Calculated properties

According to HSE06 with spin-orbit coupling, hexagonal CsZnSb in P63/mmc, #194 has a SOC-included electronic gap at the HSE06 level of 0.92 eV and an E_inv (HSE06, negative for inverted bands) of 0.92 eV.